{"compound": "HfB₂", "space_group": "#191", "system": "one N atom captured by the B monovacancy, N coordinated by 2 B", "method": "RPBE on rescaled r²SCAN geometries", "remark": "not checked against measurements", "binding energy of interstitial N to the vacancy (positive if they attract, without zero-point energy) [eV]": 2.71, "binding energy of interstitial N to the vacancy (positive if they attract, with zero-point energy from r2SCAN) [eV]": 2.76}
{"compound": "WSi₂", "space_group": "#139", "system": "one N atom captured by the W monovacancy, N coordinated by 4 Si", "method": "PBEsol on rescaled r²SCAN geometries", "remark": "not checked against measurements", "binding energy of interstitial N to the vacancy (positive if they attract, without zero-point energy) [eV]": 2.27, "binding energy of interstitial N to the vacancy (positive if they attract, with zero-point energy from r2SCAN) [eV]": 2.29}
{"compound": "Ni₃Al", "space_group": "#221", "system": "one N atom captured by the Al monovacancy, N coordinated to 5 Ni, one Ni atom shifted from its own site onto the Al sublattice", "method": "DFT (r2SCAN)", "remark": "not checked against measurements; run without spin, though r2SCAN would give the crystal moments", "binding energy of interstitial N to the vacancy (positive if they attract, without zero-point energy) [eV]": 0.39, "binding energy of interstitial N to the vacancy (positive if they attract, with zero-point energy) [eV]": 0.40}